Computed values

crystal  method  remark  thermochemical threshold energy at 0 K [eV]
the gas-phase dissociative electron attachment e⁻ + Ti(MeCp)H3 → TiH3 + MeCp⁻  PBE0-D3(BJ)//ωB97X-D3(BJ)  not checked against measurements  2.31
gas-phase dissociative electron attachment e⁻ + VCpF → VCp + F⁻  PBE0-D3(BJ)//ωB97X-D3(BJ)  not checked against measurements  3.29
the gas-phase dissociative ionization e⁻ + SnH2(NMe2)2 → SnH2(NMe2) + NMe2⁺ (rearranged) + 2 e⁻  B2GP-PLYP-D3(BJ)//ωB97X-D3(BJ)  not checked against measurements  8.22
gas-phase ion-pair formation e⁻ + Cr(CO)4(NMe3) → Cr(CO)3(NMe3)⁻ + CO⁺ + e⁻  ωB97M-V//ωB97X-D3(BJ)  not checked against measurements; the double hybrid and the other functionals disagree  15.18